Si₄O₅N₂/Si(001), O atom (bonded to 2 Si at 1.62 to 1.63 Å with an angle of 122°; 5.1 Å from the defect's centre; 4.5 Å into the amorphous Si4O5N2 from the other interface) at an O vacancy with added 2 F (charge 0; 1.5 Å into the amorphous Si4O5N2 from the interface) in a stack
functional: r²SCAN ΔSCF on HSE06 geometries
remark: atoms' shifts narrowly missed their lab check; one small model of the interface
O 1s binding energy shift relative to the average inside the defect-free amorphous Si₄O₅N₂: -0.30 eV

one adsorbed Ni atom on an Rh(111) substrate
functional: RPBE
remark: the same calculation in r2SCAN+rVV10 missed its lab check on metal adatoms
adatom adsorption energy, E_ads = E(slab+atom) − E(slab) − E(atom): -3.196 eV

Zn2SnO4 (space group P4122), Ce on Sn's site
functional: HSE06
remark: this charge state isn't settled
nearest-neighbour distance dNN of Ce (neighbour: O), charge +2: 2.16 angstrom
magnitude of the Ce displacement from its lattice site for defect charge +2: 0.26 angstrom
nearest-neighbour distance dNN of Ce (neighbour: O), charge 0: 2.13 angstrom
magnitude of the Ce displacement from its lattice site for defect charge 0: 0.13 angstrom

diffusion of the pair of substitutional Ti and a vacancy on Si sites along the (211) twin boundary in C11b WSi2
functional: PBEsol
remark: not checked against measurements
ΔEm ([12̄0]): 3.00 eV
ΔEm ([215̄]): 3.32 eV
lowest-direction migration energy relative to bulk: 1.76 eV

hydroxylated (111) surface of bixbyite-type In₂O₃ with a bridging OH coverage of 3.4 nm⁻², N atom (in C4H13N2OSn; bonded to 2 C and Sn, and to In of the surface) of the adsorbed product of the step O-Sn(NMe2)3* + H2O → O-Sn(NMe2)2(OH)* + HNMe2 (earlier: Sn(NMe2)4 binds at O-H and loses NMe2 as HNMe2), θ = 0.56 nm⁻²
functional: PBEsol ΔSCF on r²SCAN+rVV10 geometries
remark: not checked against measurements; the product may have lower forms
N 1s XPS peak shift in binding energy, referenced to the N site bonded to 2 C and Sn in the gas-phase TDMASn precursor: -0.76 eV

SiO₂(101) (α-cristobalite, 4.9 single silanols/nm²), band of the Si-O stretch of OH bonded to Si (mixed with the bend of OH bonded to Si; motion of the slab's own bonds; the lower in wavenumber of 2 such; 2 modes per cell) at the reacting site before the step B-O-H* + Hf(NMe2)4 → B-O-Hf(NMe2)3* + HNMe2 (earlier: BCl3 binds at O-H and loses Cl as HCl, then H2O replaces the grafted group's Cl with OH, releasing HCl (twice)), cell area 1.6 nm²
functional: PBEsol
average length of the stretching bonds: 1.628 angstrom

bare W(110), one impact of a neutral 50 eV Ar atom, incident at 30° from the normal, on a line that passes 1.73 Å from W at the top and 0.96 Å from W at the top, slab at 0 K
functional: r²SCAN molecular dynamics
remark: one trajectory, not a mean
final kinetic energy of the remaining atoms after 568 fs: 6.24 eV
potential-energy increase ΔEp in the final frame, at 568 fs: 6.91 eV
energy dissipated by the damping representing the surrounding solid by the end of the 568 fs run: 16.74 eV

HfO₂:Si,Ce (6.25 and 6.25 cat%, respectively) in the monoclinic P21/c phase, fully relaxed, single Hf₂₈Si₂Ce₂O₆₄ SQS
functional: r²SCAN+rVV10
remark: not checked against measurements
total energy difference with respect to the polar Pca2_1 polymorph: -35.5 meV per formula unit

F-transfer step from adsorbed CFO to the Ir(100) surface, CFO* → CO* + F*
functional: RPBE//rev-vdW-DF2
remark: not checked against measurements
energy of reaction with all species adsorbed separately: -0.81 eV

Ta (space group Im3̄m), Rh on a lattice site (RhTa)
functional: r²SCAN
remark: not checked against measurements
Rh defect formation energy (reference: elemental bulk Rh): -1.44 eV

O-vacancy defect near the interface between GeO₂ and Ge(001), 0.6 Å into the amorphous GeO2 from interface 1, total charge 0, reaction: among the atoms of Ge-Ge + NH3, a step that breaks N-H and forms Ge-H
functional: HSE06
remark: one path at one site in one model; an end point may not be fully relaxed; the path dips below its start; not checked against measurements
reaction energy (negative = exothermic): 0.03 eV

gas-phase dissociation CoCp(NCMe)⁻ → Co(NCMe) + Cp⁻, NCMe: acetonitrile
functional: ωB97M-V//ωB97X-D3(BJ)
remark: not checked against measurements; the ion may have a lower form; a ground state's spin is unsure; spin-contaminated
energy change on dissociation at 0 K: 2.80 eV

Be-Ge co-doped wurtzite AlN with 12.5% Be and 12.5% Ge on the cation sites, zero stress, single Al₃₆Be₆Ge₆N₄₈ SQS, lowest-energy unconstrained switching path found, 48 f.u. reversed
functional: r²SCAN+rVV10
remark: not checked against measurements
polarization reversal barrier: 81.5 meV per formula unit

amorphous InGaZnO4 (cooled at 270 K/ps), O atom (bonded to 1 In, 1 Ga and 2 Zn; 3.17 Å from the defect) at interstitial H (charge -1; as a hydroxyl; nearest metals In at 2.4 Å, In at 2.6 Å, Zn at 2.6 Å, Zn at 2.8 Å and Ga at 2.9 Å)
functional: LAK on r²SCAN geometries
remark: such values missed their lab check; a learned potential made the glass; it may ionize in a larger cell; metals trap two of the electrons, and in HSE06 such forms are almost never as stable as charge +1; includes a lasting rearrangement of the glass
C_Q(¹⁷O): -3.16 MHz

AlN, vacancy–Ge complex (VN–GeAl), M_tot = 0 μ_B at q = -2, M_tot = 1 μ_B at q = -3
functional: r²SCAN
total mass-weighted distortion ΔQ (-2/-3): 2.41 amu^½ Å
maximum displacement of any atom between the q = -2 and q = -3 geometries: 0.38 angstrom

freestanding (101)-oriented tetragonal ZrO₂ (P42/nmc) thin film with a thickness of 6 cation layers, indexed on a 3.6 × 3.6 × 5.2 Å cell, with 2 H2O taken up on each face, doped with 2 N for O and 1 O vacancy per 45 Å² cell, dopants in the outermost cation layer
functional: r²SCAN on r²SCAN+rVV10 geometries
remark: not checked against measurements; sensitive to the arrangement of H
doping-induced shift of the dopant-side vacuum level relative to the far-side vacuum level: -0.29 eV

hydroxylated (1̄11) face of monoclinic-phase HfO₂ bearing 2.3 terminal and 2.3 bridging OH groups per square nanometer, surface O atom (bonded to 2 H and Hf; donating an H bond to Cl; 0.1 Å above the adsorbate-free surface's top heavy atom) beside reacted GeCl4 (split into Cl3Ge (on Hf and O) and Cl (on Hf)), θ = 0.76 nm⁻²
functional: HSE06 ΔSCF on r²SCAN+rVV10 geometries
remark: its lab check passed, but had no case like this; other products may be lower
EB(O 1s) (adsorbate-free surface E_vac = 0, calibrated to one experimental line): 538.79 eV
O 1s core-level shift with respect to the substrate line: 3.60 eV

amorphous phase of In-Ga-Zn-O with 3:1:2 cation stoichiometry, O atom (neighbours Zn at 1.92 Å (which has 4 O), In at 2.03 Å (5 O), In at 2.11 Å (6 O)), defect-free, melt-quenched sample 6, broadened by 1 eV, energy scale aligned to the experimental peak of ZnO
functional: r²SCAN with half a core hole
remark: such values missed their lab check; a learned potential made the glass
O K-edge onset energy (σ = 0.25 Mb): 531.34 eV
center of mass of the O K-edge XAS spectrum between 528 and 548 eV: 538.34 eV
O K-edge NEXAFS peak position (1st of 2): 533.3 eV
energy of the 2nd of 2 peaks in the O K-edge XANES: 537.5 eV

GaAs, vacancy–C complex (VGa–CAs), M_tot = 2 μ_B at q = -2, M_tot = 1 μ_B at q = -3
functional: HISS
remark: the pair isn't bound at some charges; such values missed their lab check
Eem for electron capture at q = -2 (vertical, if radiative): 0.47 eV
E_opt (vertical), electron photoionization to the conduction band from charge -3: 1.07 eV
vertical optical emission energy, defect to valence band, charge -3 before capture: 0.65 eV
vertical absorption energy for exciting a valence band electron to the defect at charge -2: 1.25 eV

clean α-Al₂O₃(0001), surface O atom (bonded to 4 Al; level with the adsorbate-free surface's top heavy atom) beside reacted WCl6 (split into Cl5OW (with O from the slab, on Al) and Cl (on Al)), θ = 0.73 nm⁻²
functional: r²SCAN ΔSCF on r²SCAN+rVV10 geometries
remark: its lab check passed, but had no case like this; other products may be lower
EB(O 1s) (adsorbate-free surface E_vac = 0, calibrated to one experimental line): 536.63 eV
O 1s core-level shift with respect to the substrate line: 1.29 eV
initial-state O 1s chemical shift referenced to the substrate signal: 0.99 eV
O 1s core-level shift from the substrate line (final-state part only): 0.30 eV

bilayer of WSiGeN4 (N-Si-N-W-N-Ge-N from the bottom) on MoSi2N4 in AbBcBbA BcCaCcB stacking, registry given bottom first, anions in caps, strained to a shared lattice constant a
functional: LDA
remark: not checked against measurements
d_int (distance between the layers' facing atomic planes): 2.993 angstrom
electrostatic potential offset between vacuum plateaus (top minus bottom): -390.4 mV
in-plane rigid-layer mode frequency: 15.6 cm-1
rigid-layer breathing mode frequency: 25.3 cm-1

h-BN, O–O complex (ON–ON), at the measured lattice, charge +1, spin 1/2, about Cs symmetry, nucleus: N with 3 B at 1.44 Å, 3.11 Å from the atom with the most spin
functional: r²SCAN on HSE06 geometries
¹⁴N nuclear quadrupole coupling constant: -0.10 MHz
Voronoi atomic spin population ρ: 0.047 electrons

a 4-atom Mg cluster on Si(100)-(2×1), with one H on each dimer atom, lowest form found, unreacted with the surface
functional: HSE06+D3(BJ)//r²SCAN+rVV10
remark: the same calculation in r2SCAN+rVV10 missed its lab check; the intact adatom is only metastable; rests on an intact structure that is metastable against reacting with the surface; the program warned about an electronic state
−E_form per atom of the adsorbed cluster, relative to isolated adatoms (positive = stable): 0.25 eV

amorphous Ga-Zn-O with Ga:Zn = 1:1, O atom (bonded to 1 Ga and 2 Zn at 1.82 to 1.91 Å) (the higher in coupling of 2 such), quenched structure 7, no defects
functional: r²SCAN
remark: such values missed their lab check; a learned potential made the glass
C_Q(¹⁷O): 3.80 MHz
quadrupolar asymmetry: 0.75